La-Sn compound La<sub>2</sub>Sn<sub>5</sub> [Cmmm] by r²SCAN -> colour parameter L* 83, a* value 2, CIELAB b* 1, C* 2
Sr-Ni-Cu-Sn compound Sr<sub>2</sub>NiCu<sub>3</sub>Sn<sub>4</sub> [P-4m2] by r²SCAN -> colour parameter L* 75, a* value 10, CIELAB b* 4, C* 11
Ag-Zn-Al compound Ag<sub>3</sub>ZnAl<sub>6</sub> [P-3m1] by r²SCAN -> colour parameter L* 93, a* value 0.00, CIELAB b* 0.00, C* 0.00
La-Cu-Au-Al compound La<sub>2</sub>CuAuAl<sub>6</sub> [P4mm] by r²SCAN -> colour parameter L* 81, a* value 0.00, CIELAB b* 2, C* 2
Sc2SnS [R-3m] by r²SCAN -> colour parameter L* 80, a* value -2, CIELAB b* 8, C* 8
Sc-Au-Zn compound ScAuZn<sub>4</sub> [P6/mmm] by r²SCAN -> colour parameter L* 79, a* value 6, CIELAB b* 0.00, C* 6
Mo<sub>4</sub>SiB [P4/mcc] by r²SCAN -> colour parameter L* 80, a* value 1, CIELAB b* 3, C* 3
Ni-Au-Zn compound NiAu<sub>2</sub>Zn [Fm-3m] by r²SCAN -> colour parameter L* 81, a* value 1, CIELAB b* 4, C* 4
CaLaPd8B2 [P6/mmm] by r²SCAN -> colour parameter L* 77, a* value 1, CIELAB b* 1, C* 2
orthorhombic SrNbO<sub>3</sub> by r²SCAN -> colour parameter L* 62, a* value 48, CIELAB b* 73, C* 88
Li-Al-Sn compound Li<sub>9</sub>Al<sub>4</sub>Sn<sub>5</sub> [P-3m1] by r²SCAN -> colour parameter L* 81, a* value -3, CIELAB b* -6, C* 7
V-Cr compound VCr [Pm-3m] by r²SCAN -> colour parameter L* 80, a* value -3, CIELAB b* -2, C* 4
YSnSi [Cmcm] by r²SCAN -> colour parameter L* 77, a* value -1, CIELAB b* 3, C* 4
Mg-Au-Sn compound Mg<sub>4</sub>AuSn<sub>2</sub> [Cmmm] by r²SCAN -> colour parameter L* 84, a* value -1, CIELAB b* -3, C* 4
Pt-Ag-Au compound Pt<sub>2</sub>AgAu<sub>9</sub> [P4/mmm] by r²SCAN -> colour parameter L* 81, a* value 1, CIELAB b* 2, C* 2
yttrium cobalt silicide (YCoSi<sub>3</sub>) [Cmmm] by r²SCAN -> colour parameter L* 71, a* value 1, CIELAB b* -3, C* 3
Ca-Pd-Al compound Ca<sub>8</sub>Pd<sub>2</sub>Al [C2/m] by r²SCAN -> colour parameter L* 83, a* value -3, CIELAB b* 10, C* 10
B2 MnZn [Pm-3m] by r²SCAN -> colour parameter L* 70, a* value 10, CIELAB b* 12, C* 16
ZrTaMn<sub>2</sub>Ir<sub>2</sub>Al<sub>2</sub> [P-4m2] by r²SCAN -> colour parameter L* 74, a* value 0.00, CIELAB b* 3, C* 3
lanthanum lead selenide (La<sub>2</sub>PbSe) [I4<sub>1</sub>/amd] by r2SCAN+rVV10 -> colour parameter L* 66, a* value -2, CIELAB b* 2, C* 2
Ir-Pt-Zn compound IrPt<sub>2</sub>Zn<sub>8</sub> [Immm] by r²SCAN -> colour parameter L* 80, a* value -1, CIELAB b* 8, C* 8
Mg3Ag2Al [Fd-3m] by r²SCAN -> colour parameter L* 91, a* value 0.00, CIELAB b* 3, C* 3
titanium tungsten boride (TiW<sub>3</sub>B<sub>4</sub>) [Pmm2] by r²SCAN -> colour parameter L* 77, a* value 0.00, CIELAB b* 1, C* 1
Pd-Pt-Sn compound Pd<sub>4</sub>Pt<sub>5</sub>Sn<sub>4</sub> [I4/m] by r²SCAN -> colour parameter L* 78, a* value 2, CIELAB b* 3, C* 4
Mg-Ni-Al compound MgNi<sub>6</sub>Al<sub>5</sub> [Immm] by r²SCAN -> colour parameter L* 68, a* value 5, CIELAB b* -10, C* 11
calcium aluminum germanide (CaAl<sub>2</sub>Ge<sub>2</sub>) [P-3m1] by r²SCAN -> colour parameter L* 74, a* value -1, CIELAB b* -6, C* 6
Ca-Cu-In compound CaCu<sub>9</sub>In<sub>2</sub> [R-3m] by r²SCAN -> colour parameter L* 86, a* value 1, CIELAB b* 5, C* 5
Cu-Al compound Cu<sub>6</sub>Al<sub>5</sub> [Cmmm] by r²SCAN -> colour parameter L* 86, a* value -3, CIELAB b* -1, C* 3
Ba3Pt3Sn [Cmcm] by r²SCAN -> colour parameter L* 73, a* value -1, CIELAB b* 8, C* 8
Sc-Cr-Ni compound ScCrNi<sub>4</sub> [F-43m] by r²SCAN -> colour parameter L* 82, a* value -2, CIELAB b* 7, C* 7
SrPdGe [P213] by r²SCAN -> colour parameter L* 77, a* value -3, CIELAB b* -1, C* 3
yttrium copper palladium oxide (YCu<sub>3</sub>Pd<sub>4</sub>O<sub>12</sub>) [Im-3] by r2SCAN+U -> colour parameter L* 69, a* value -2, CIELAB b* -3, C* 4